Calculated properties

[DFT-LDA] MgHf2O5 in Cmcm, -0.8% uniaxial strain along [010]: calculated band gap Eg = 4.80 eV
[DFT-LDA] InScZnO4 in R3m, at 8 GPa: volume per atom = 11.7 Å³/atom
[DFT-LDA] NiCo2Fe3 in Cmmm: D(E) averaged from about 0.2 eV below to about 0.2 eV above EF = 0.902 states/eV per atom, DOS spin polarization near EF = -71.99 %, largest local magnetic moment (spin contribution) = 2.796 μB
[GGA-PBE] Co7Y3B2 in P63/mmc: unit-cell parameter a = 5.062 Å, lattice parameter c = 14.14 Å
[SevenNet-l3i5 (machine-learned potential)] Ta5Ti2C6Si in R3m: volume per atom = 11.8 Å³/atom
[GGA-PBEsol] SrBaP4O12 in P2/m, shear strain of +2.25% between the [100] and [010] directions: calculated band gap Eg = 5.20 eV
[GGA-PBEsol] tetragonal lanthanum oxyfluoride, [110] axis strained uniaxially by -2.4%: unit-cell parameter a = 4.000 Å, lattice parameter c = 5.813 Å, density ρ = 6.212 g cm⁻³, mean nearest-neighbour (NN) spacing = 2.439 Å, shortest F–neighbor distance in the first coordination shell = 2.590 Å, largest F–ligand distance in the first coordination shell = 2.907 Å; vs measured: unstrained LaOF (phase not stated): density = 6.02 g/cm³; unstrained LaOF (γ, tetragonal, P4/nmm): a = 4.091, c = 5.852 Å (stabilised by excess fluoride)
[PET-OMAD-S (machine-learned potential)] Ta5NbHf4Si6 in P3: elastic tensor component C44 = 56.87 GPa
[GGA-PBE] AlNaCs2Cl6 in Fm-3m: bulk modulus B0 = 20 GPa
[DFT-LDA] Pt2Se3Te in P3m1, (0001) biaxial strain, ε∥ = -2.4%, ε⊥ = 0: D(E) averaged from about 0.2 eV below to about 0.2 eV above EF = 0.534 states/eV per atom
[GGA-PBE] Ag3Cl2Br in P-6m2 (remark: doubtful): harmonic average of the effective mass of holes over crystal directions = 1.038 m0
[SevenNet-l3i5 (machine-learned potential)] Cd4CCl4 in I4/mmm: elastic tensor component C44 = 6.35 GPa, isotropic Poisson ratio (VRH) = 0.423
[PET-OMAD-S (machine-learned potential)] Zn4CdS5 in I-4m2: volume per atom = 20.2 Å³/atom
[rVV10] Sn4TaS10 in P-3m1, [1-100] axis strained uniaxially by -1.6%: D(E) averaged from about 0.4 eV below to about 0.4 eV above EF = 0.168 states/eV per atom, elastic strain energy = 2.059 meV per atom, σ (uniaxial, tension positive) = -1.827 GPa
[PBE0@PBE] In2TeSe in R3m, biaxial ε∥ = -3%, (0001) plane: calculated smallest direct gap = 1.622 eV
[GLLB-SC] GaTeCl, ultrathin sheet: calculated band gap Eg = 3.49 eV
[SevenNet-l3i5 (machine-learned potential)] KRbFe4As4 in Cmmm: ΔEf = -0.33 eV per atom
[MACE-MPA-0 (machine-learned potential)] zinc-blende AlAs in F-43m, +1.5% uniaxial strain along [111]: lowest Γ-point phonon frequency excluding acoustic modes (imaginary reported as negative) = 324.2 cm-1
[PBE0] phosphorus trioxide (P2O3) in Pccn: calculated band gap Eg = 4.27 eV
[r2SCAN meta-GGA] CrMoW2N4 in P-3m1, [0001] axis strained uniaxially by -3% (remark: doubtful: the average over energy may be far from the value at the Fermi level itself, and can even change the other way): D(E) averaged from about 0.2 eV below to about 0.2 eV above EF = 0.428 states/eV per atom
[GGA-PBEsol] Rh3Ti in Pm-3m (remark: doubtful): ⟨vF⟩ = 4.147 10⁵ m/s
[TPSS] brownmillerite-type In2Sr2O5, [100] axis strained uniaxially by -0.8%: me* = 0.30 m0
[PBE+D3(BJ)] BiSbSe2Te in R3m: elastic tensor component C13 = 26.32 GPa, elastic tensor component C33 = 47.80 GPa, elastic tensor component C44 = 33.16 GPa
[MACE-MPA-0 (machine-learned potential)] SbBa3 in Fm-3m: volume per atom = 42.9 Å³/atom